DFT results

Formula & Case & Functional & Remark & Result \\
\hline
gas-phase reaction WF6 + Si(OH)(OSiH3)3 → W(OH)F5 + SiF(OSiH3)3 & second reactant: a molecular model of a lone silanol; surface modeled: silica & ωB97X-D3(BJ) & - & ΔS‡(298 K, 1 bar) relative to separated reactants on the singlet surface -215.7 J/(mol K); ΔZPVE from the separated reactants to the singlet TS 8.4 kJ mol⁻¹ \\
the gas-phase ligand exchange TaBr5 + GeH4 → TaHBr4 + GeH3Br & - & ωB97X-D3(BJ) & - & ΔS‡(298 K, 1 bar) relative to separated reactants on the singlet surface -141.0 J/(mol K); ΔZPVE from the separated reactants to the singlet TS 5.8 kJ mol⁻¹ \\
homogeneous gas-phase protolytic reaction between Pt(CH$_{3}$)$_{2}$(CO)$_{2}$ and CH$_{3}$CH$_{2}$OH producing Pt(CH$_{3}$CH$_{2}$O)(CH$_{3}$)(CO)$_{2}$ and CH$_{4}$ & - & ωB97X-D3(BJ) & - & ΔS‡(298 K, 1 bar) relative to separated reactants on the singlet surface -178.9 J/(mol K); ΔZPVE from the separated reactants to the singlet TS -9.9 kJ mol⁻¹ \\
gas-phase protolysis MoCp2Cl2 + HCl → MoCpCl3 + CpH & - & ωB97X-D3(BJ) & - & activation entropy ΔS‡ at 298 K and 1 bar (triplet pathway, relative to isolated reactants) -138.6 J/(mol K); ZPE correction to ΔH‡ (triplet surface, relative to separated reactants) -6.6 kJ mol⁻¹ \\
homogeneous gas-phase protolytic reaction between SiF$_{3}$OCH$_{3}$ and CH$_{3}$OH producing SiF$_{2}$(OCH$_{3}$)$_{2}$ and HF & - & ωB97X-D3(BJ) & - & ΔS‡(298 K, 1 bar) relative to separated reactants on the singlet surface -177.1 J/(mol K); ΔZPVE from the separated reactants to the singlet TS -1.3 kJ mol⁻¹ \\
the gas-phase abstraction SiH(CH3)3 + Cl → SiH(CH2)(CH3)2 + HCl & - & ωB97X-D3(BJ) & - & Δ‡S at 298 K and 1 bar (doublet PES, referenced to separated reactants) -108.2 J/(mol K); zero-point energy correction to the activation enthalpy from separated reactants (doublet pathway) -18.2 kJ mol⁻¹ \\
gas-phase silylation reaction ScCl$_{3}$ + Si$_{2}$Cl$_{6}$ → Sc(SiCl$_{3}$)Cl$_{2}$ + SiCl$_{4}$ & - & ωB97X-D3(BJ) & - & ΔS‡(298 K, 1 bar) relative to separated reactants on the singlet surface -190.4 J/(mol K); ΔZPVE from the separated reactants to the singlet TS 3.0 kJ mol⁻¹ \\
gas-phase reaction Al(iPr-amd)Cl2 → AlHCl2 + CH3CH(CH3)NC(CH3)NC(CH3)CH3 & iPr-amd: N,N'-diisopropylacetamidinate & PBE0-D3(BJ) & the same calculation in ωB97M-V missed its lab check on main-group barriers; the saddle lies below the separated products; a bond opens before this saddle, over an unknown barrier & activation entropy at 298 K and 1 bar (one step) -14 J/(mol K) \\